{"formula": "t-Hf₀.₅Zr₀.₅O₂ (101) slab in vacuum (P42/nmc, 5 cation layers)", "case": "indexed on a 3.6 × 3.6 × 5.2 Å cell, Hf and Zr in alternate planes, with 1 H2O taken up on each face per 45 Å² cell", "xc": "r2SCAN+rVV10", "remark": "the same calculation in HSE06 missed its lab check; sensitive to the arrangement of H; the k-mesh can miss a band edge", "bulk-referenced ionization potential on the side with the higher vacuum level [eV]": 7.25, "IE from the bulk valence band edge (lower-E_vac face) [eV]": 7.21}
{"formula": "a free-standing (001) film of 6 cation layers cut from tetragonal (P42/nmc) ZrO2", "case": "indexed on a 3.6 × 3.6 × 5.2 Å cell, with 1 × (O replaced by NH) on each face per 26 Å² cell", "xc": "one-shot HSE06 on r2SCAN+rVV10 orbitals and geometries", "remark": "this method missed its lab check; sensitive to the arrangement of H; the k-mesh can miss a band edge", "IP (bulk VBM, average of both sides) [eV]": 7.86}
{"formula": "freestanding (110)-oriented cubic fluorite CeO₂ (Fm-3m) film 8 cation layers thick", "case": "with 2 × (O replaced by 2 F) on each face per 42 Å² cell", "xc": "r2SCAN+rVV10", "remark": "not checked against measurements; the k-mesh can miss a band edge", "IP (average of both sides) [eV]": 9.35, "electron affinity averaged over both surfaces [eV]": 7.25, "calculated band gap E_g (counting any surface states) [eV]": 2.10}
{"formula": "free-standing (101) slab of polar orthorhombic (Pca21) HfO₂ with 8 cation layers", "case": "polar axis c, at -1.5% biaxial strain, bare, faces named by its polarization as cut", "xc": "HSE06 on r2SCAN+rVV10 geometries", "remark": "not checked against measurements; the film left that phase as it relaxed, and what it became depends on the search; the k-mesh can miss a band edge", "IE (positive polar face) [eV]": 7.64, "E_vac − E_VBM at the negative polar surface [eV]": 7.64, "χ (P⁺ surface) [eV]": 2.17, "electron affinity of the negative polar surface [eV]": 2.17, "calculated band gap E_g (counting any surface states) [eV]": 5.47}
{"formula": "freestanding (001)-oriented rutile TiO₂ (P42/mnm) film 10 cation layers thick", "case": "2×2 cell, with 4 HCl taken up on each face per 84 Å² cell", "xc": "r2SCAN+rVV10", "remark": "not checked against measurements; sensitive to the arrangement of H; the k-mesh can miss a band edge", "IP (average of both sides) [eV]": 8.02, "electron affinity averaged over both surfaces [eV]": 5.63, "calculated band gap E_g (counting any surface states) [eV]": 2.39}
{"formula": "free-standing (100) film of 4 cation layers cut from body-centred tetragonal (P42/mnm) ZnO", "case": "indexed on a 5.5 × 5.5 × 3.3 Å cell, bare", "xc": "r2SCAN+rVV10", "remark": "the same calculation in HSE06 missed its lab check; the k-mesh can miss a band edge", "IP (bulk VBM, average of both sides) [eV]": 6.04}
{"formula": "(100)-cut slab of B1-MgO (Fm-3m) with 8 cationic layers and vacuum on both sides", "case": "2×2 cell, with 2 NH3 taken up on each face per 35 Å² cell", "xc": "one-shot HSE06 on r2SCAN+rVV10 orbitals and geometries", "remark": "not checked against measurements; sensitive to the arrangement of H; the k-mesh can miss a band edge", "IP (average of both sides) [eV]": 4.36, "electron affinity averaged over both surfaces [eV]": 0.70, "calculated band gap E_g (counting any surface states) [eV]": 3.66}